First-principles data

PBE predicts that Cd2ZnHgSSe3 in Pm, #6 has a mixing enthalpy with respect to Pm Cd2Hg2SSe3 and Pm Cd2Zn2SSe3 of -2.769 meV/atom.